[r2SCAN] Ba-Au-Al compound BaAu2Al (P63/mmc): interband ε2 (3 eV) = 3.8, interband ε2 (5 eV) = 4.5
[r2SCAN] CrTa6C3S6 (C2/m): band centre from the Fermi level (filled shells, S 3p) = -4.49 eV
[r2SCAN] La2Pt3CuGe4 (lanthanum platinum copper germanide) (P-4m2): unscreened plasma energy of free electrons = 4.69 eV, least unscreened plasma energy over polarisations = 3.33 eV, lowest plasmon = 15.04 eV, plasmonic quality −ε1/ε2 at 633 nm = 0.11, sunlight absorbed by an opaque piece = 43 %, daylight through a 10 nm film = 36 %
[r2SCAN] La-Y-Rh compound La6YRh4 (P1): volume = 27.7 Å³ per atom
[r2SCAN] Ca3Au3Al (C2/m): field gradient Vzz (Al) = 1.77 ×10²¹ V/m², field gradient's asymmetry (Al) = 0.33, quadrupole coupling size (Al) = 6.27 MHz, highest NQR line (Al) = 1.84 MHz
[r2SCAN] Li-Ca-Yb-Pb compound Li3Ca2YbPb3 (P-6m2): volume = 25.5 Å³ per atom
[HSE06] TlCuAsO4 (C2/c): theoretical least direct gap = 3.46 eV, theoretical band gap with spin-orbit coupling = 3.37 eV
[r2SCAN+U] Y6NpO12 (yttrium neptunium oxide) (R-3): nearest neighbours (Np–O) = 2.07 Å, nearest neighbours (Y–O) = 2.21 Å